Simulation summary

crystal	system	theory	remark	lg of the uptake rate on TiN(100) relative to that on SiO₂, at 150 °C
bare TiN(100) versus amorphous SiO₂ with 4.1 OH per nm²	initial uptake of TiCl4 after the inhibitor acetic acid (100 Pa; a layer with a one-molecule gap in each cell wherever it stays), precursor partial pressure 10 Pa	transition-state theory on optB88-vdW//r2SCAN+rVV10 (no better than guessing on published processes)	r2SCAN+rVV10 missed its lab check on sticking probabilities; first steps on ideal surfaces, not a film's selectivity; one patch of a glass that a learned potential made; the slab has a lower form; this approach missed its lab check on selectivity; uptake on TiN(100) is rough	3.6